{"formula": "Cl₈Li₄Ti₃", "sg": "R3m, no. 160", "xc": "r²SCAN", "maximum atomic magnetic moment μ_max [μ_B]": 1.44, "Js [T]": 0.00}
{"formula": "Co₂IrTa", "sg": "P4/mmm, no. 123", "xc": "r²SCAN", "maximum atomic magnetic moment μ_max [μ_B]": 1.04, "Js [T]": 0.36, "abs(P(EF)) [%]": 63, "energy change from FM to the most stable non-FM ordering [meV per magnetic atom]": 18}
{"formula": "AgCl₆FeLi₂", "sg": "R-3, no. 148", "xc": "r2SCAN+U", "maximum atomic magnetic moment μ_max [μ_B]": 4.05, "Js [T]": 0.00, "energy change from FM to the most stable non-FM ordering [meV per magnetic atom]": -9}
{"formula": "B2 MnNi", "sg": "Pm-3m", "xc": "r²SCAN", "maximum atomic magnetic moment μ_max [μ_B]": 3.78, "Js [T]": 2.25, "abs(P(EF)) [%]": 40, "energy change from FM to the most stable non-FM ordering [meV per magnetic atom]": 125.6}
{"formula": "BMnO₃", "sg": "R-3, no. 148", "xc": "r2SCAN+U", "maximum atomic magnetic moment μ_max [μ_B]": 4.21, "Js [T]": 1.02, "energy change from FM to the most stable non-FM ordering [meV per magnetic atom]": 26}
{"formula": "Fe₂ScSi₂", "sg": "Pbcm, no. 57", "xc": "GGA-PBEsol", "maximum atomic magnetic moment μ_max [μ_B]": 1.48, "Js [T]": 0.00, "energy change from FM to the most stable non-FM ordering [meV per magnetic atom]": -34}
{"formula": "Gd₂IrRh₃", "sg": "R-3m, no. 166", "xc": "r²SCAN", "maximum atomic magnetic moment μ_max [μ_B]": 7.12, "Js [T]": 1.53, "abs(P(EF)) [%]": 5, "energy change from FM to the most stable non-FM ordering [meV per magnetic atom]": 18}
{"formula": "CdF₄Fe", "sg": "P2/c, no. 13", "xc": "r2SCAN+U", "maximum atomic magnetic moment μ_max [μ_B]": 3.45, "Js [T]": 0.00, "energy change from FM to the most stable non-FM ordering [meV per magnetic atom]": -2}